Computed values

Q: What does r2SCAN+D3(BJ) give for a sheet of monoclinic WMo₂Se₃Te₃ in Cm, #8 (1-layer slab)?
A: The ΔEf is -0.4 eV per atom.